Relaxed structures from a DFT study of an O vacancy near the interface of orthorhombic HfO2(100) on amorphous SiO2

They can include metastable forms and reference structures, such as a clean host or a free molecule. Learned potentials proposed many of the starting structures, and made any amorphous part.

A periodic cell (Hf50O173Si37, charge -1, net moment 1 μB), relaxed in r2SCAN:
260
Lattice="11.2608 0 0 0.0512 11.2991 0 0 0 25.829" pbc="T T T"
O 9.639 7.982 0.004
O 11.172 10.245 0.029
O 6.665 1.041 0.092
O 2.943 5.874 0.14
O 4.975 7.501 0.204
O 9.233 1.919 0.301
O 0.334 6.757 0.325
O 7.234 8.844 0.272
O 2.472 10.912 0.389
Hf 2.474 1.915 0.942
Hf 9.012 4.122 0.947
Hf 1.055 4.936 0.93
Hf 3.547 9.276 1.104
Hf 11.244 8.59 1.175
Hf 5.814 2.849 1.301
Hf 4.682 5.66 1.278
Hf 6.803 10.699 1.25
Hf 10.439 0.641 1.427
Hf 8.179 7.405 1.43
O 8.764 10.715 1.737
O 4.242 1.509 1.774
O 10.819 3.69 1.827
O 1.827 8.403 1.884
O 6.511 6.323 1.983
O 7.669 3.33 2.434
O 1.963 3.443 2.447
O 5.33 10.057 2.399
O 0.961 1.119 2.454
O 8.845 5.602 2.566
O 9.898 7.916 2.555
O 6.483 1.008 2.725
O 3.266 5.607 2.68
O 4.11 7.976 2.704
O 11.008 10.211 2.66
O 5.275 4.02 3.017
O 0.719 6.094 2.951
O 7.5 8.676 3.018
O 3.016 10.663 3.036
O 9.764 1.616 3.12
Hf 4.602 0.513 3.582
Hf 0.247 2.852 3.6
Hf 7.024 5.109 3.625
Hf 2.414 7.306 3.604
Hf 9.248 9.69 3.698
Hf 7.904 1.829 3.996
Hf 3.405 4.077 3.997
Hf 10.268 6.289 4.003
Hf 5.634 8.552 3.951
Hf 1.268 10.858 3.963
O 3.468 1.966 4.441
O 10.282 4.23 4.515
O 5.797 6.499 4.52
O 1.241 8.759 4.502
O 8.076 11.07 4.541
O 0.502 1.302 5.02
O 9.529 8.093 5.044
O 5.048 10.313 5.016
O 7.253 3.571 5.062
O 2.722 5.817 5.126
O 1.659 3.549 5.217
O 8.426 5.822 5.197
O 10.672 10.357 5.247
O 6.14 1.306 5.304
O 3.924 8.053 5.271
O 4.635 4.248 5.726
O 0.154 6.513 5.733
O 6.918 8.8 5.705
O 2.447 11.051 5.728
O 9.116 2.035 5.763
Hf 2.294 1.805 6.249
Hf 0.072 8.612 6.241
Hf 9.061 4.084 6.27
Hf 4.553 6.327 6.265
Hf 6.822 10.862 6.255
Hf 10.318 0.644 6.585
Hf 5.831 2.879 6.641
Hf 1.355 5.121 6.643
Hf 8.085 7.409 6.573
Hf 3.64 9.646 6.593
O 6.395 6.212 7.121
O 1.907 8.52 7.131
O 4.107 1.736 7.18
O 10.888 3.957 7.161
O 8.634 10.796 7.167
O 0.826 1.142 7.58
O 9.86 7.941 7.63
O 5.394 10.21 7.644
O 7.606 3.434 7.71
O 3.141 5.641 7.693
O 8.75 5.669 7.819
O 10.997 10.179 7.796
O 6.498 1.16 7.948
O 1.982 3.381 7.915
O 4.262 7.95 7.856
O 7.499 8.528 8.347
O 9.735 1.737 8.431
O 5.235 3.943 8.425
O 0.761 6.239 8.35
O 3.067 10.777 8.376
Hf 4.719 0.645 8.928
Hf 0.179 2.88 8.919
Hf 6.92 5.207 8.886
Hf 2.494 7.408 8.856
Hf 9.19 9.711 8.85
Hf 1.214 10.796 9.118
Hf 10.165 6.412 9.16
Hf 7.894 1.927 9.321
Hf 3.409 4.038 9.322
Hf 5.678 8.678 9.273
O 1.205 8.737 9.646
O 5.669 6.577 9.684
O 10.27 4.335 9.814
O 8.223 11.216 9.946
O 3.51 1.955 9.968
O 0.625 1.226 10.09
O 2.714 5.824 10.245
O 9.558 8.149 10.221
O 5.128 10.438 10.239
O 10.661 10.351 10.331
O 7.266 3.709 10.394
O 8.372 5.963 10.375
O 3.863 8.175 10.526
O 6.148 1.459 10.594
O 1.586 3.538 10.603
O 4.622 4.29 11.045
O 11.254 6.55 11.008
O 6.956 8.917 10.968
O 9.099 2.203 11.145
O 2.245 10.818 11.102
Hf 4.445 6.386 11.423
Hf 0.128 8.647 11.412
Hf 2.165 1.559 11.48
Hf 9.008 4.266 11.466
Hf 9.946 0.416 11.649
Hf 6.712 10.932 11.634
Hf 1.226 5.262 11.825
Hf 8.207 7.541 11.821
Hf 5.892 3.045 12.074
O 6.364 6.326 12.146
O 1.816 8.218 12.287
Hf 3.346 9.482 12.26
O 10.809 3.984 12.497
O 0.28 1.478 12.596
O 8.442 11.034 12.568
O 3.005 5.789 12.81
O 3.471 1.004 12.924
O 9.873 8.162 12.866
O 10.974 10.297 12.907
O 8.766 5.788 12.961
O 5.174 10.348 13.049
O 6.089 1.262 13.098
O 1.898 3.272 13.231
O 7.459 3.78 13.202
O 4.608 7.712 13.154
Si 0.283 2.87 13.39
O 7.284 8.231 13.545
O 4.543 3.41 13.572
Si 6.089 7.193 13.558
Si 4.787 0.507 13.74
O 0.795 5.838 13.759
Si 10.324 9.264 13.99
Si 7.808 5.128 14.116
O 2.734 9.853 14.148
Si 2.277 6.105 14.296
Si 3.159 3.495 14.355
O 6.473 5.972 14.606
O 0.331 8.709 14.812
O 11.018 2.689 14.861
Si 1.909 8.908 15.143
O 9.197 9.606 15.105
O 2.881 4.866 15.156
O 2.559 7.419 15.166
O 4.758 0.669 15.371
O 2.834 2.328 15.441
O 8.706 4.958 15.448
O 0.4 0.288 15.955
Si 11.041 1.755 16.176
Si 4.083 1.817 16.327
O 9.505 7.341 16.404
O 5.016 3.156 16.491
O 9.486 1.546 16.573
Si 9.209 8.931 16.592
Si 9.404 5.755 16.683
O 1.842 9.505 16.671
O 10.798 5 17.032
Si 0.606 10.443 17.121
O 7.465 3.079 17.236
O 0.556 2.608 17.311
O 7.783 9.135 17.393
O 10.454 9.648 17.371
Si 6.01 3.589 17.689
O 3.672 1.38 17.84
Si 8.648 2.164 17.804
Si 11.044 3.793 18.102
O 6.072 5.163 18.095
O 8.614 5.561 18.065
O 0.952 11.256 18.481
O 7.984 0.958 18.638
O 9.677 3.087 18.661
Si 7.064 8.897 18.857
O 5.55 2.76 18.996
Si 7.318 5.797 18.96
O 5.449 9.04 19.142
Si 4.251 1.849 19.302
O 0.649 4.297 19.339
O 7.302 7.365 19.264
O 1.237 6.88 19.667
Si 8.414 0.086 19.925
O 7.781 9.928 19.876
Si 0.333 10.911 19.934
O 10.047 11.267 19.953
O 4.735 0.548 20.104
O 0.513 9.331 20.081
O 3.284 2.659 20.338
O 7.458 5.037 20.37
Si 1.157 5.415 20.357
O 3.069 8.699 20.37
Si 1.534 8.204 20.56
Si 4.678 8.765 20.571
O 2.651 5.106 20.852
O 0.974 0.429 21.119
O 7.992 0.883 21.237
O 5.082 4.335 21.174
O 5.197 7.419 21.309
Si 3.562 3.903 21.383
Si 4.692 0.177 21.686
Si 6.585 4.603 21.657
O 0.208 5.484 21.67
O 5.055 9.903 21.664
O 1.096 7.901 22.092
O 7.234 3.251 22.227
O 3.261 0.449 22.315
Si 7.248 1.658 22.408
Si 1.688 0.657 22.536
O 5.754 1.057 22.524
O 6.513 5.758 22.789
Si 0.473 6.588 22.84
Si 5.469 7.003 22.862
O 3.338 3.684 22.974
O 1.367 2.141 23.09
O 4.085 6.638 23.59
O 10.36 6.757 23.666
O 6.167 8.197 23.726
O 1.263 10.89 23.664
O 8.104 1.4 23.757
O 1.626 6.17 23.869
Si 2.466 2.864 24.081
Si 2.867 6.879 24.671
O 3.304 1.766 24.898
O 2.68 8.4 25.178
Si 7.868 1.902 25.255
Si 10.117 6.435 25.258
Si 5.854 8.6 25.253
Si 1.171 11.093 25.256
O 1.788 3.587 25.406
O 10.581 4.787 25.496
O 7.339 3.402 25.577
O 5.154 10.017 25.625
O 0.604 1.258 25.764
O 8.548 5.908 25.806

A periodic cell (Hf50O173Si37, charge +2), relaxed in r2SCAN:
260
Lattice="11.2608 0 0 0.0512 11.2991 0 0 0 25.829" pbc="T T T"
O 9.709 7.915 0.011
O 3.218 5.78 0.091
O 11.158 10.183 0.064
O 6.73 0.979 0.215
O 5.057 7.653 0.236
O 7.321 8.867 0.177
O 9.209 2.004 0.316
O 0.45 6.746 0.336
O 2.453 10.92 0.285
Hf 2.353 1.819 0.948
Hf 9.072 4.129 0.955
Hf 1.127 4.935 1.021
Hf 3.542 9.315 0.995
Hf 11.261 8.537 1.233
Hf 8.204 7.366 1.335
Hf 6.811 10.557 1.299
Hf 10.388 0.62 1.431
Hf 5.935 2.59 1.484
Hf 4.61 6.127 1.539
O 4.172 1.617 1.816
O 6.611 6.108 1.776
O 8.748 10.747 1.766
O 10.851 3.739 1.875
O 1.881 8.46 1.89
O 0.893 1.093 2.449
O 1.985 3.361 2.433
O 5.241 10.06 2.406
O 7.624 3.296 2.48
O 5.11 4.154 2.599
O 2.996 5.604 2.606
O 8.853 5.579 2.559
O 4.156 7.829 2.601
O 9.822 7.919 2.552
O 6.398 1.05 2.748
O 10.969 10.192 2.672
O 7.408 8.702 2.871
O 0.644 6.209 2.967
O 2.952 10.706 3.014
O 9.737 1.632 3.114
Hf 4.491 0.495 3.643
Hf 0.207 2.844 3.638
Hf 7.06 5.106 3.627
Hf 2.343 7.345 3.647
Hf 9.222 9.675 3.712
Hf 3.33 4.091 3.99
Hf 10.22 6.309 4.04
Hf 5.628 8.597 3.982
Hf 1.202 10.863 3.994
Hf 7.916 1.8 4.076
O 5.741 6.487 4.341
O 3.471 2.017 4.451
O 10.252 4.235 4.52
O 1.181 8.776 4.496
O 8.006 11.046 4.506
O 0.469 1.304 5.035
O 7.207 3.57 5.022
O 9.479 8.095 5.048
O 5.014 10.328 5.031
O 2.694 5.824 5.091
O 1.631 3.562 5.185
O 8.37 5.822 5.168
O 3.89 8.066 5.194
O 10.627 10.362 5.248
O 6.135 1.299 5.323
O 4.65 4.261 5.6
O 6.882 8.776 5.638
O 0.127 6.527 5.733
O 2.452 11.078 5.69
O 9.091 2.031 5.764
Hf 4.512 6.333 6.249
Hf 2.263 1.82 6.284
Hf 9.032 4.092 6.299
Hf 11.287 8.622 6.284
Hf 6.79 10.871 6.3
Hf 10.295 0.642 6.638
Hf 8.051 7.41 6.604
Hf 3.6 9.653 6.62
Hf 5.79 2.883 6.651
Hf 1.312 5.13 6.664
O 6.359 6.196 7.052
O 1.881 8.525 7.102
O 8.612 10.784 7.145
O 4.077 1.745 7.171
O 10.858 3.957 7.152
O 0.82 1.131 7.592
O 3.123 5.644 7.642
O 9.836 7.931 7.629
O 5.368 10.2 7.644
O 7.574 3.425 7.681
O 8.714 5.671 7.795
O 4.238 7.941 7.803
O 10.965 10.184 7.804
O 6.464 1.158 7.936
O 1.949 3.388 7.896
O 0.74 6.236 8.337
O 7.461 8.525 8.299
O 9.713 1.736 8.413
O 5.194 3.951 8.38
O 3.039 10.771 8.355
Hf 0.161 2.877 8.948
Hf 6.89 5.196 8.89
Hf 2.48 7.403 8.863
Hf 9.154 9.706 8.877
Hf 4.701 0.642 8.957
Hf 10.142 6.4 9.18
Hf 1.196 10.79 9.152
Hf 7.87 1.914 9.337
Hf 3.385 4.016 9.346
Hf 5.646 8.67 9.285
O 5.644 6.569 9.644
O 1.178 8.729 9.621
O 10.244 4.328 9.802
O 8.173 11.206 9.904
O 3.472 1.947 9.956
O 0.58 1.224 10.105
O 2.691 5.811 10.219
O 9.535 8.14 10.206
O 5.085 10.429 10.244
O 10.631 10.344 10.332
O 7.243 3.701 10.365
O 8.348 5.952 10.357
O 3.842 8.159 10.477
O 6.117 1.448 10.584
O 1.566 3.529 10.596
O 6.946 8.913 10.921
O 4.61 4.282 11.018
O 11.231 6.538 10.999
O 9.076 2.189 11.129
O 2.214 10.814 11.091
Hf 4.415 6.377 11.415
Hf 0.116 8.636 11.42
Hf 2.139 1.551 11.511
Hf 8.978 4.257 11.473
Hf 6.69 10.92 11.644
Hf 9.958 0.413 11.671
Hf 1.2 5.254 11.846
Hf 8.192 7.538 11.826
Hf 5.867 3.036 12.099
O 6.335 6.335 12.118
O 1.817 8.197 12.246
Hf 3.335 9.48 12.277
O 10.786 3.97 12.5
O 8.432 11.017 12.535
O 0.27 1.476 12.612
O 2.993 5.775 12.799
O 3.467 0.982 12.91
O 8.742 5.789 12.94
O 9.862 8.161 12.857
O 10.979 10.282 12.898
O 6.075 1.252 13.096
O 4.584 7.722 13.116
O 5.171 10.337 13.051
O 1.877 3.266 13.237
O 7.445 3.785 13.18
Si 0.26 2.868 13.42
Si 6.064 7.2 13.539
O 7.254 8.246 13.51
O 4.516 3.405 13.554
Si 4.778 0.492 13.756
O 0.789 5.835 13.759
Si 10.331 9.254 13.995
Si 7.793 5.132 14.113
O 2.715 9.848 14.131
Si 2.276 6.099 14.3
Si 3.144 3.485 14.367
O 6.454 5.98 14.58
O 0.343 8.682 14.789
O 10.987 2.666 14.879
O 2.58 7.418 15.144
Si 1.911 8.897 15.148
O 9.215 9.622 15.1
O 2.876 4.861 15.156
O 4.739 0.651 15.377
O 2.834 2.315 15.441
O 8.705 4.957 15.423
O 0.416 0.285 15.987
Si 11.044 1.746 16.214
Si 4.077 1.807 16.344
O 9.52 7.346 16.353
O 5.034 3.127 16.49
O 9.502 1.53 16.645
Si 9.232 8.932 16.586
Si 9.42 5.763 16.651
O 1.855 9.491 16.665
O 10.814 5.01 16.996
Si 0.628 10.43 17.142
O 0.581 2.62 17.316
O 7.479 3.074 17.279
O 7.809 9.145 17.373
O 10.479 9.629 17.381
Si 6.013 3.574 17.701
O 3.642 1.394 17.856
Si 8.676 2.188 17.868
O 8.619 5.579 18.021
Si 11.08 3.827 18.089
O 6.068 5.155 18.081
O 1.004 11.205 18.513
O 8.014 1.013 18.746
O 9.719 3.139 18.681
Si 7.113 8.911 18.843
Si 7.324 5.805 18.915
O 5.527 2.758 19.012
O 5.506 9.109 19.134
O 7.296 7.368 19.235
Si 4.224 1.855 19.318
O 0.725 4.361 19.289
O 1.301 6.942 19.696
O 7.878 9.905 19.865
O 10.059 0.016 19.998
Si 8.473 0.075 19.972
Si 0.39 10.942 19.981
O 4.66 0.536 20.121
O 7.494 5.033 20.319
Si 1.233 5.452 20.329
O 0.564 9.381 20.272
O 3.294 2.668 20.398
O 3.137 8.767 20.389
Si 1.622 8.239 20.618
Si 4.748 8.818 20.554
O 2.723 5.144 20.855
O 1.057 0.54 21.111
O 5.136 4.33 21.224
O 8.028 0.783 21.338
O 5.258 7.445 21.264
Si 3.608 3.929 21.4
Si 6.66 4.606 21.621
Si 4.707 0.184 21.7
O 0.297 5.471 21.662
O 5.15 9.928 21.679
O 7.329 3.261 22.194
O 1.284 7.848 22.166
O 3.301 0.37 22.439
Si 7.26 1.672 22.395
O 5.738 1.142 22.5
Si 1.731 0.648 22.551
O 6.618 5.782 22.748
Si 0.6 6.537 22.843
Si 5.562 7.011 22.788
O 3.376 3.729 23.012
O 1.478 2.093 23.239
O 4.197 6.636 23.558
O 1.185 10.856 23.621
O 10.487 6.721 23.675
O 6.222 8.22 23.675
O 8.04 1.445 23.808
O 1.719 6.063 23.914
Si 2.582 2.888 24.142
Si 2.986 6.796 24.623
O 3.502 1.923 25.058
Si 10.226 6.391 25.242
O 2.763 8.311 25.184
Si 5.922 8.683 25.164
Si 1.088 11.045 25.2
Si 7.821 1.925 25.291
O 1.845 3.55 25.519
O 10.663 4.762 25.552
O 5.225 10.087 25.595
O 0.549 1.214 25.743
O 7.17 3.376 25.723
O 8.622 5.855 25.747

A periodic cell (Hf50O173Si37, charge -1, net moment 1 μB), relaxed in r2SCAN:
260
Lattice="11.2608 0 0 0.0512 11.2991 0 0 0 25.829" pbc="T T T"
O 9.637 7.97 0.007
O 11.171 10.254 0.036
O 6.679 0.948 0.104
O 2.977 5.838 0.144
O 7.26 8.816 0.235
O 9.223 1.904 0.303
O 0.336 6.764 0.346
O 2.447 10.976 0.373
Hf 2.479 1.936 0.934
Hf 9.012 4.103 0.945
Hf 1.065 4.941 0.922
Hf 11.221 8.595 1.186
Hf 3.499 9.419 1.207
Hf 5.831 2.804 1.33
Hf 4.73 5.607 1.259
Hf 6.819 10.612 1.278
Hf 10.436 0.651 1.442
Hf 8.166 7.378 1.425
O 8.777 10.718 1.746
O 4.228 1.488 1.784
O 10.822 3.681 1.825
O 1.801 8.441 1.912
O 6.512 6.331 2.062
O 1.968 3.456 2.441
O 5.306 10.097 2.442
O 0.967 1.12 2.46
O 7.689 3.317 2.454
O 8.854 5.586 2.563
O 9.87 7.913 2.559
O 4.133 7.973 2.635
O 6.483 1.017 2.735
O 3.3 5.613 2.687
O 11.002 10.213 2.672
O 5.287 3.985 3.045
O 0.728 6.098 2.956
O 7.47 8.74 2.962
O 3.003 10.666 3.035
O 9.77 1.615 3.134
Hf 4.625 0.533 3.611
Hf 0.254 2.855 3.6
Hf 7.029 5.092 3.641
Hf 2.431 7.303 3.578
Hf 9.243 9.691 3.702
Hf 5.625 8.541 3.946
Hf 7.91 1.826 4.008
Hf 3.409 4.084 4
Hf 10.27 6.282 4.002
Hf 1.255 10.858 3.978
O 3.457 1.97 4.447
O 10.281 4.225 4.517
O 5.799 6.499 4.541
O 1.244 8.751 4.511
O 8.074 11.071 4.546
O 0.498 1.303 5.028
O 9.522 8.089 5.039
O 5.04 10.307 5.025
O 7.253 3.558 5.085
O 2.718 5.823 5.129
O 1.656 3.553 5.216
O 8.426 5.814 5.199
O 3.917 8.054 5.243
O 6.124 1.298 5.305
O 10.67 10.354 5.251
O 4.631 4.249 5.736
O 0.142 6.505 5.74
O 6.924 8.798 5.687
O 2.445 11.052 5.73
O 9.116 2.031 5.774
Hf 0.073 8.603 6.239
Hf 2.291 1.809 6.252
Hf 9.063 4.08 6.278
Hf 4.55 6.328 6.263
Hf 6.819 10.856 6.259
Hf 10.318 0.64 6.593
Hf 1.355 5.121 6.644
Hf 8.082 7.404 6.573
Hf 3.635 9.643 6.59
Hf 5.829 2.879 6.65
O 6.393 6.208 7.126
O 1.907 8.513 7.13
O 4.103 1.732 7.183
O 10.889 3.953 7.166
O 8.632 10.792 7.167
O 0.827 1.139 7.587
O 9.856 7.937 7.629
O 5.391 10.205 7.645
O 7.607 3.431 7.721
O 3.14 5.637 7.698
O 8.749 5.666 7.82
O 4.262 7.946 7.844
O 10.997 10.174 7.798
O 6.496 1.157 7.947
O 1.982 3.378 7.914
O 7.495 8.527 8.34
O 9.735 1.732 8.436
O 5.235 3.938 8.429
O 0.76 6.238 8.352
O 3.065 10.769 8.374
Hf 9.188 9.708 8.85
Hf 4.716 0.641 8.93
Hf 0.179 2.878 8.923
Hf 6.92 5.205 8.89
Hf 2.495 7.406 8.856
Hf 1.213 10.795 9.121
Hf 10.164 6.41 9.16
Hf 7.892 1.925 9.325
Hf 3.407 4.037 9.323
Hf 5.675 8.676 9.272
O 1.205 8.735 9.645
O 5.666 6.576 9.684
O 10.268 4.333 9.816
O 8.22 11.213 9.943
O 3.506 1.952 9.966
O 0.619 1.224 10.098
O 2.712 5.822 10.248
O 9.557 8.147 10.219
O 5.125 10.435 10.242
O 10.659 10.349 10.331
O 7.264 3.707 10.4
O 8.371 5.961 10.376
O 3.862 8.173 10.52
O 6.146 1.457 10.595
O 1.585 3.537 10.601
O 4.62 4.289 11.045
O 11.253 6.548 11.009
O 6.956 8.916 10.963
O 9.098 2.202 11.147
O 2.246 10.818 11.102
Hf 4.444 6.384 11.422
Hf 0.129 8.645 11.411
Hf 2.164 1.56 11.482
Hf 9.007 4.266 11.468
Hf 9.951 0.417 11.65
Hf 6.714 10.93 11.633
Hf 1.226 5.262 11.826
Hf 8.208 7.541 11.82
Hf 5.893 3.046 12.077
O 6.363 6.326 12.146
O 1.818 8.218 12.284
Hf 3.348 9.483 12.257
O 10.809 3.984 12.499
O 0.281 1.479 12.604
O 8.445 11.031 12.564
O 3.005 5.791 12.811
O 3.475 1.009 12.921
O 9.873 8.164 12.865
O 10.979 10.297 12.905
O 8.766 5.789 12.96
O 5.175 10.35 13.049
O 6.093 1.263 13.099
O 1.899 3.278 13.227
O 7.46 3.781 13.206
O 4.609 7.714 13.15
Si 0.285 2.874 13.395
O 7.283 8.234 13.541
O 4.544 3.415 13.572
Si 6.089 7.195 13.557
Si 4.789 0.509 13.74
O 0.794 5.843 13.759
Si 10.326 9.266 13.988
Si 7.81 5.131 14.118
O 2.734 9.857 14.143
Si 2.277 6.11 14.296
Si 3.159 3.501 14.352
O 6.474 5.976 14.607
O 0.333 8.711 14.81
O 11.028 2.701 14.869
Si 1.911 8.912 15.14
O 9.201 9.612 15.101
O 2.88 4.871 15.156
O 2.562 7.424 15.164
O 4.757 0.675 15.37
O 2.83 2.332 15.434
O 8.711 4.965 15.448
O 0.403 0.3 15.962
Si 11.044 1.766 16.185
Si 4.08 1.825 16.322
O 9.507 7.347 16.402
O 5.011 3.166 16.484
O 9.485 1.558 16.572
Si 9.212 8.938 16.589
Si 9.404 5.762 16.686
O 1.845 9.512 16.666
O 10.797 5.008 17.041
Si 0.61 10.449 17.121
O 7.459 3.092 17.226
O 0.552 2.617 17.326
O 7.786 9.148 17.384
O 10.458 9.653 17.367
Si 6.005 3.602 17.682
O 3.662 1.393 17.833
Si 8.639 2.175 17.799
Si 11.035 3.802 18.115
O 6.068 5.175 18.09
O 8.608 5.57 18.063
O 0.956 11.253 18.486
O 7.969 0.971 18.629
O 9.664 3.096 18.663
Si 7.058 8.91 18.845
O 5.542 2.772 18.987
Si 7.312 5.809 18.958
O 5.441 9.057 19.108
Si 4.242 1.863 19.293
O 7.298 7.379 19.253
O 0.627 4.305 19.362
O 1.208 6.888 19.677
Si 8.402 0.101 19.918
O 7.768 9.943 19.869
Si 0.32 10.918 19.933
O 10.036 11.282 19.936
O 4.724 0.56 20.09
O 0.492 9.338 20.099
O 3.276 2.67 20.333
O 3.055 8.707 20.339
O 7.456 5.048 20.367
Si 1.157 5.424 20.369
Si 4.667 8.774 20.534
Si 1.524 8.213 20.561
O 2.667 5.125 20.82
O 0.958 0.443 21.116
O 7.986 0.905 21.229
O 5.087 4.333 21.17
O 5.2 7.427 21.255
Si 3.563 3.919 21.37
O 5.038 9.911 21.631
Si 4.681 0.183 21.669
Si 6.584 4.619 21.659
O 0.251 5.481 21.711
O 1.113 7.912 22.101
O 7.231 3.267 22.239
O 3.251 0.448 22.308
Si 7.238 1.67 22.404
Si 1.681 0.668 22.527
O 5.742 1.066 22.508
O 6.503 5.788 22.774
Si 5.458 7.038 22.82
Si 0.5 6.605 22.867
O 3.325 3.707 22.961
O 1.364 2.151 23.084
O 4.043 6.678 23.497
O 6.141 8.268 23.647
O 10.373 6.76 23.674
O 1.246 10.907 23.663
O 8.084 1.39 23.755
O 1.632 6.227 23.93
Si 2.466 2.877 24.069
Si 2.932 6.878 24.697
O 3.307 1.782 24.886
Si 5.88 8.475 25.23
Si 1.137 11.134 25.248
Si 7.851 1.851 25.266
Si 10.123 6.43 25.263
O 2.838 8.373 25.289
O 1.786 3.594 25.394
O 10.588 4.787 25.501
O 7.307 3.345 25.602
O 5.122 9.833 25.729
O 0.574 1.292 25.764
O 8.548 5.889 25.805
O 5.258 7.128 25.806
